* oxygen vacancy with 2 incorporated hydrogen atoms near the interface of monoclinic HfO2(001) on amorphous SiO2, interface 2, 0.5 Å deep in the monoclinic HfO2: TASK (remark: one site in one model; a metastable level in HSE06; includes a wider rearrangement of the stack; the same calculation in HSE06 missed its lab check) E(+1/0) − E_v, m-HfO2 0.65 eV